Simulation summary

Formula	Symmetry	Case	Functional	Result	expt.
ScMgAu2	P4/mmm	-	r2SCAN meta-GGA	net magnetization 0.00 μB per atom	-
Cu	-	-	linear response in r2SCAN	electron-phonon coupling strength 0.13	electron–phonon coupling constant 0.08 (femtosecond pump-probe reflectivity)
Ti₃Ta₂V₄WO₂₀	Cm, no. 8	-	r2SCAN+U	bulk elastic modulus 185 GPa	-
Ti₂Nb₄O	C2/m, no. 12	-	r2SCAN meta-GGA	calculated Eg 0.00 eV	-
Cu₅AgAl₆Si₁₁P₂₀Se₄	P1, no. 1	-	r2SCAN with the gap of HSE06, with independent particles	largest principal refractive index at 1310 nm 3.12	-
TiPt5Hg2	P4/mmm	-	r2SCAN meta-GGA	Allen-Dynes logarithmic average frequency ωln calculated with the r2SCAN functional 7.9 meV; product λ⟨ω²⟩ of EPC constant and mean square phonon frequency 24 meV²	-
La6IrO12	R-3	-	r2SCAN meta-GGA	bulk elastic modulus 130 GPa	-
Al₅BO₅	P3, no. 143	-	r2SCAN meta-GGA	calculated density 2.77 g/cm3; formation energy with respect to competing phases 183 meV per atom; cohesive energy Ec 5.82 eV atom⁻¹	-
LiPo4Te3	Pbam	no spin	r2SCAN+rVV10	E_form -0.21 eV atom⁻¹	-
HgCd2SeS2	Imm2	-	HSE06 hybrid DFT	calculated Eg 1.19 eV	-
Ba₄PdP₂	I4̄2d, no. 122	-	r2SCAN+rVV10	V/N 32.7 Å^3/atom	-
ZnNiSe₂	Pmm2, no. 25	-	r2SCAN meta-GGA	rigidity modulus 19 GPa; Young's modulus E 52 GPa	-
Cs2HgPdF6	Fm-3m	-	r2SCAN meta-GGA	bulk elastic modulus 66 GPa	-
In₂SnSe₄	P3̄m1, no. 164	-	r2SCAN meta-GGA	bulk elastic modulus 24 GPa	-
CoNi₂Ga₇	I4/mmm, no. 139	spin-orbit: if heavy	linear response in r2SCAN	electron-phonon coupling strength 0.60	-
MgGe₂F₆	Pmn2₁, no. 31	-	r2SCAN, static, by perturbation theory	powder-averaged static SHG coefficient 0.48 pm/V; maximum static SHG coefficient for parallel polarizations 1.06 pm/V	-
Mg4CdSe5	P3m1	-	r2SCAN+rVV10	net magnetization 0.00 μB per atom	-
Ni₂FeF₆	P4₂/mnm, no. 136	-	r2SCAN+U	bulk elastic modulus 121 GPa	-
Mg₂W₃O₈	P2₁3, no. 198	-	r2SCAN meta-GGA	rigidity modulus 52 GPa; Young's modulus E 140 GPa	-
Pt₂Se₃	R3̄m, no. 166	-	Ziman's formula (on r2SCAN's electron-phonon coupling, with PBEsol's spin-orbit correction)	relative increase in electron-phonon resistivity with temperature at room temperature in r²SCAN (spin-orbit correction included, if any) 0.354 % per K	-
thortveitite-type Sc₂Si₂O₇	-	(201̄) facet	r2SCAN meta-GGA	surface formation energy 1.12 J/m²	-
ordered In₀.₂₅Ga₀.₇₅As	Pmn2₁, no. 31	-	r2SCAN meta-GGA	rigidity modulus 41 GPa; Young's modulus E 103 GPa	-
Ag2SiS3	Cmc21	-	r2SCAN meta-GGA	E_form -0.46 eV atom⁻¹	-
SrScInO4	Pmc21	-	r2SCAN meta-GGA	calculated Eg 3.79 eV	-